Calculated properties

At the r2SCAN+rVV10 level, the copper tin antimonide CuSn2Sb3 (space group Cm, #8) shows a net spin moment of 0.0 Bohr magnetons per atom.

At the the study of doping limits (r2SCAN, against HSE06's band edges) level, the potassium zirconium telluride K2ZrTe3 (space group P2_1/m, #11) shows a p-type doping limit relative to the valence band maximum of -0.17 eV and an n-type doping limit below the CBM of -0.39 eV.

According to band alignment in G0W0 (on r2SCAN's bands), a (11-1)-oriented surface of Dy3NTe3 (space group P2_1/c, #14) (remark: about 0.7 eV less on a face of like energy) has a quasiparticle barrier height min(Φe, Φh) from Si at the G_0W_0 level of -0.08 eV.

At the DD-RSH-CAM level, orthorhombic BeSiN2 (space group Pna21) shows an offset of the lowest direct gap above the band gap calculated with DD-RSH-CAM of 0.17 eV.